First-principles data

When tetragonal Be2SeS (P-4m2, no. 115) is calculated with diffusion Monte Carlo on cohesion (with LDA's fixed nodes, against r2SCAN), the ΔE_coh (DMC − DFT) is -0.17 eV per atom.